Simulation summary

| compound | space group | functional | heat of formation per weight by the RPA [kJ/g] |
|---|---|---|---|
| Nb₂S | P4/nmm | derived from the RPA on formation and cohesion (on r2SCAN's orbitals) | 0.973 |
| Nb₃SeS₃ | P6₃/m | derived from the RPA on formation and cohesion (on r2SCAN's orbitals) | 1.725 |
| YNiC | P42/mmc | derived from the RPA on formation and cohesion (on r2SCAN's orbitals) | 0.845 |
| rhombohedral Cr2S3 | R-3 | derived from the RPA on formation and cohesion (on r2SCAN's orbitals) | 2.227 |